First-principles data

BaCu2BSe4 in I-42m by r2SCAN → DOS-weighted average of E − E_F over occupied Se 4p states -2.94 eV
La4As2TeS in Imma by r2SCAN+rVV10 → DOS-weighted average of E − E_F over occupied S 3p states -4.24 eV
CoNb2Se4S2 in C2/m by r2SCAN+rVV10 → DOS-weighted average of E − E_F over occupied S 3p states -3.56 eV
PaTe2Br2 in C2/m by r2SCAN+rVV10 → DOS-weighted average of E − E_F over occupied Te 5p states -2.69 eV, Br 4p electron count per atom (filled states) 5.2, DOS-weighted average of E − E_F over occupied Br 4p states -4.15 eV
Y4GaAsSe2 in P2/m by r2SCAN → DOS-weighted average of E − E_F over occupied As 4s states -11.04 eV, As 4p electron count per atom (filled states) 4.0, DOS-weighted average of E − E_F over occupied As 4p states -2.90 eV, Se 4p electron count per atom (filled states) 4.7, DOS-weighted average of E − E_F over occupied Se 4p states -4.42 eV
NiPa2C2 in I4/mmm by r2SCAN → DOS-weighted average of E − E_F over occupied C 2p states -2.97 eV
GaNi4La2As3 in P-4m2 by r2SCAN → DOS-weighted average of E − E_F over occupied As 4p states -4.05 eV
AlBiSe2 in C2/c by r2SCAN+rVV10 → DOS-weighted average of E − E_F over occupied Se 4p states -3.13 eV